First-principles data

When orthorhombic NaY2CuS4 (space group #63) is calculated with DFT (PBEsol) (remark: doubtful), the ε∞ (isotropic average) is 6.954.